First-principles data

La4Te2SeS (P2/m) by AM05 (remark: doubtful: it includes the strain energy of another functional's geometry) → enthalpy of formation -1.84 eV/atom
PdPtSSe3 (Cm, no. 8) by SevenNet-l3i5 (machine-learned potential) (remark: doubtful: it includes the strain energy of another functional's geometry) → enthalpy of formation -0.31 eV/atom
Li2SSe2Si (Cmc21, no. 36) by PBEsol → enthalpy of formation -0.92 eV/atom
cubic FeGaMn2 by MACE-MPA-0 (machine-learned potential) → enthalpy of formation -0.06 eV/atom